| Crystal | Space group | Theory | Result |
|---|---|---|---|
| TaNi$_5$ | P-62m, no. 189 | EAM (force field) | Voigt–Reuss–Hill shear modulus 76.84 GPa; Young's modulus (Voigt–Reuss–Hill average) 203.1 GPa; elastic tensor component C$_{11}$ 315.9 GPa; elastic tensor component C$_{12}$ 157.7 GPa; elastic tensor component C$_{13}$ 119.7 GPa; elastic tensor component C$_{33}$ 287.2 GPa |
| Mg3NbN3 | Cmcm | PET-OMat-S (machine-learned potential) | Voigt–Reuss–Hill shear modulus 49.50 GPa; Young's modulus (Voigt–Reuss–Hill average) 128.5 GPa; Hill-averaged Poisson ratio 0.298; aggregate compressional wave velocity V$_P$ 6.806 km/s; polycrystalline shear wave velocity 3.652 km/s; elastic Debye temperature θ$_D$ 512.6 K |
| Zr$_5$Cu$_3$ | P4/mmm, no. 123 | EAM (force field) | Voigt–Reuss–Hill shear modulus 50.22 GPa; Young's modulus (Voigt–Reuss–Hill average) 128.5 GPa; elastic tensor component C$_{11}$ 158.0 GPa; elastic tensor component C$_{12}$ 58.29 GPa; elastic tensor component C$_{13}$ 74.47 GPa; elastic tensor component C$_{33}$ 142.1 GPa |
| Fe$_4$Ni | I4/m, no. 87 | EAM (force field) | Voigt–Reuss–Hill shear modulus 67.39 GPa; Young's modulus (Voigt–Reuss–Hill average) 177.6 GPa; elastic tensor component C$_{11}$ 257.1 GPa; elastic tensor component C$_{12}$ 90.06 GPa; elastic tensor component C$_{13}$ 141.4 GPa; elastic tensor component C$_{33}$ 200.7 GPa |
| Sr$_3$SnS | Pm-3m, no. 221 | r²SCAN | Voigt–Reuss–Hill shear modulus 25.41 GPa; Young's modulus (Voigt–Reuss–Hill average) 61.40 GPa; elastic tensor component C$_{11}$ 91.49 GPa; elastic tensor component C$_{12}$ 6.88 GPa; elastic tensor component C$_{44}$ 17.83 GPa |
| Ti$_2$Co$_3$Al | Cmmm, no. 65 | MACE-MPA-0 (machine-learned potential) | Voigt–Reuss–Hill shear modulus 69.36 GPa; Young's modulus (Voigt–Reuss–Hill average) 183.9 GPa; Hill-averaged Poisson ratio 0.326; aggregate compressional wave velocity V$_P$ 6.411 km/s; polycrystalline shear wave velocity 3.256 km/s; elastic Debye temperature θ$_D$ 466.0 K |
| Nb4GaC2 | R-3m | PET-MAD-S 1.6 (machine-learned potential) | Voigt–Reuss–Hill shear modulus 84.90 GPa; Young's modulus (Voigt–Reuss–Hill average) 220.2 GPa; elastic tensor component C$_{11}$ 319.1 GPa; elastic tensor component C$_{12}$ 101.6 GPa; elastic tensor component C$_{13}$ 117.6 GPa; elastic tensor component C$_{33}$ 313.4 GPa |
| ZnAuSb | P63mc | MACE-MPA-0 (machine-learned potential) | Voigt–Reuss–Hill shear modulus 9.56 GPa; Young's modulus (Voigt–Reuss–Hill average) 27.25 GPa; elastic tensor component C$_{11}$ 70.43 GPa; elastic tensor component C$_{12}$ 53.13 GPa; elastic tensor component C$_{13}$ 51.94 GPa; elastic tensor component C$_{33}$ 91.38 GPa |